[SevenNet-0 (machine-learned potential)] Ir2PdSi2 [P4/mbm], (100) surface, 7.0 Å film: γ_surf = 1.08 J m-2
[HSEsol] Ni5Ga4Al [P4/mmm], (110) surface, 8.2 Å film: WF = 4.93 eV
[GGA-PBEsol] rhombohedral RbLaTl₂Br₆ [R3]: average high-frequency dielectric constant = 3.493, long-wavelength refractive index n∞ averaged over polarisation directions = 1.869
[GGA-PBEsol] tetragonal Ge₂C [I-4m2], N-for-C substitution, 10% N (remark: doubtful: the average over energy may be far from the value at the Fermi level itself, and can even change the other way): density of states N(E) averaged over approximately EF ± 0.4 eV = 0.153 states/eV per atom
[MACE-MPA-0 (machine-learned potential)] cubic TaFeRhZn [F-43m]: longitudinal wave speed cL in a polycrystal = 5.100 km s⁻¹, transverse wave speed cT in a polycrystalline solid = 2.352 km s⁻¹, θD from elastic constants = 327.0 K
[r²SCAN] β-Co, substitutional Be dopant, 1 in 27: density of states N(E) averaged over approximately EF ± 0.4 eV = 0.733 states/eV per atom, spin polarization near the Fermi level = -62.26 %, net spin magnetization integrated over the cell = 46.91 μB, largest single-site spin moment (m_max) = 1.892 μB
[HSE] tetragonal CuO [P4₂/mmc], Br-for-O substitution, 1 in 16 (remark: doubtful: a missing or small moment may come from starting with too little spin, or none): density of states N(E) averaged over approximately EF ± 0.4 eV = 0.310 states/eV per atom
[HSE] trigonal ordered In₀.₅Al₀.₅As₀.₅Sb₀.₅ [P3m1], (11-20) face, 8.6 Å film: calculated Eg (direct) = 1.864 eV